Calculated properties

According to r²SCAN+rVV10, the reaction Ru(C5H5)* + H2 → RuH* + CpH on amorphous SiO2 with 4.1 OH per nm², carrying the product of O-H* + RuCp2 → O-Ru(C5H5)* + CpH (A = 1.45 nm² per cell) (remark: not checked against measurements; a lower path may exist; a structure isn't fully relaxed; one patch of a glass that a learned potential made; the precursor's own reaction is doubtful; the slab has a lower form) has a transition-state energy relative to the adsorbed state of 1.33 eV and an apparent barrier (transition state vs. separated reactants) of 0.94 eV.

At the r²SCAN+rVV10 level, the etch step (*Ge)2(*SiH)SiH + H(g) → (*Ge)2SiH2 + *SiH• (H• breaking the Si-Si dimer bond; Ge in place of two of the site's Si neighbours) on H-terminated Si(100)-(2×1), one H per dimer atom (surface area of 1.18 nm² per cell) (remark: this method missed its lab check on barriers; no saddle was found; semilocal DFT tends to lower or remove radicals' barriers) shows an Ea from the initial state of the path of 0.00 eV.

According to r²SCAN+rVV10, the reaction H* + H* → H2(g) (recombinative desorption) at the two atoms of one dimer (Si-H and Si-H) on H-covered Si(001)-2×1, with one Ge atom just under the site (2.36 nm² cell) (remark: this method missed its lab check on barriers) has an energy barrier of 2.68 eV and a ΔE‡_rev (adsorbed products) of 0.51 eV.

At the HSE06-D3(BJ)//r²SCAN+rVV10 level, the etch step (*N)2(*NH)SiF + H2O(g) → (*N)2SiF(OH)···*NH2 (H2O adding across the Si-N back bond (to *NH); biaxially strained by +4%) on β-Si3N4(0001) (NH2: 6.0 nm⁻², NH: 6.0 nm⁻²) (simulation cell of 1.62 nm²) (remark: r2SCAN+rVV10 missed its lab check on barriers) shows a ΔE‡ relative to the adsorbed reactants of 1.56 eV, an E(TS) − E(separated reactants) of 1.15 eV and a reverse barrier of 0.61 eV.